Calculated properties

Task: estimate the TM result for Al4GaP5 (I-4).
Answer: calculated smallest direct gap 2.027 eV

Q: What does optPBE-vdW give for Ba2LuO6P (Fm-3m) (remark: without LO-TO splitting)?
A: The highest zone-center phonon is 717 cm⁻¹.

Q: What does r2SCAN give for In5Ga2P5As2 (R3m) (-1.5% biaxial strain in the (0001) plane)?
A: The volume is 24.4 Å³ per atom.

Task: estimate the PBEsol result for damiaoite (In2Pt) (uniaxial strain ∥ [110]: +0.75%) (remark: without LO-TO splitting).
Answer: highest zone-center phonon 140 cm⁻¹

Task: estimate the PBEsol+SOC result for AgCu8 (I4/mmm).
Answer: density of states within about 0.2 eV of the Fermi level 0.303 states/eV per atom

Task: estimate the r2SCAN result for Pt5Rh (P-62m).
Answer: formation energy 0.06 eV per atom

Task: estimate the r2SCAN result for BGa4P5 (I-4).
Answer: lowest optical phonon at the zone centre (negative if imaginary) 131.6 cm⁻¹, mean lattice thermal conductivity at 300 K 42.08 W/(m K), lattice thermal conductivity across the c axis at 300 K 42.30 W/(m K), lattice thermal conductivity along the c axis at 300 K 41.65 W/(m K) and mean lattice thermal conductivity at 300 K with a single isotope of each element 43.99 W/(m K)

Task: estimate the PBEsol result for Ag4Ga3InSb4 (Pm).
Answer: density of states within about 0.4 eV of the Fermi level 0.412 states/eV per atom

Q: What does PBEsol give for Ca4PBiO (I4mm)?
A: The hole mass (harmonic mean over directions) is 0.287 m_e, the shear modulus (Hill average) is 36.61 GPa, the Young's modulus (Hill average) is 89.20 GPa, the elastic constant C11 is 110.8 GPa and the elastic constant C12 is 30.91 GPa.

Q: What does r²SCAN-L give for SrAu4In (F-43m)?
A: The volume is 22.0 Å³ per atom.

Q: What does HSE06 give for Al3GaGe4Pt4 (P-43m) (remark: doubtful)?
A: The density of states within about 0.4 eV of the Fermi level is 0.261 states/eV per atom.

Q: What does HISS give for FeSi2 (P4/mmm) (-2.4% equibiaxial strain in (001), other strain components zero) (remark: without LO-TO splitting)?
A: The highest zone-center phonon is 622 cm⁻¹.

Q: What does PET-OMat-S+D3(BJ) (machine-learned potential) give for BrCl4Hf2I3 (P1)?
A: The shear modulus (Hill average) is 6.23 GPa, the Young's modulus (Hill average) is 15.59 GPa, the highest zone-centre vibration of the computed cell is 290.6 cm⁻¹, the energy of mixing from HfCl2Br2 and HfCl2I2 in the P2/c structure is 1.460 meV/atom and the Poisson's ratio (Hill average) is 0.252.

Task: estimate the PBEsol result for Ba2SSe2 (P-1).
Answer: formation energy -1.62 eV per atom

Q: What does SOGGA give for AlN3PSb3 (P3m1) (remark: doubtful: it relaxed to a cell whose proportions differ from the given one's by over 8%)?
A: The density of states within about 0.2 eV of the Fermi level is 0.301 states/eV per atom.

Task: estimate the EAM (force field) result for MoTa10W (C2/m).
Answer: transverse speed of sound in a polycrystal 2.167 km/s and elastic Debye temperature 278.4 K